Calculated properties

LaYNb2O8 (I-4)
functional: SevenNet-l3i5+D3(BJ) (machine-learned potential)
remark: without LO-TO splitting
highest optical phonon frequency at Γ: 773 cm^-1

MoTe2, sheet
functional: rev-vdW-DF2
remark: without LO-TO splitting
highest optical phonon frequency at Γ: 287 cm^-1